DFT results

DFT (r2SCAN) predicts that Ti2TaW (Imma) has a width of hyperbolic range of 0.00 eV and a mean interband ε2 from 800 to 2500 nm of 38.

DFT (r2SCAN) predicts that GaSc<sub>4</sub>GeN<sub>2</sub> (P-6m2, No. 187) has a reflectance (450 nm) of 47 %, a reflectance (550 nm) of 51 %, a reflectance (633 nm) of 53 % and a reflectance (650 nm) of 53 %.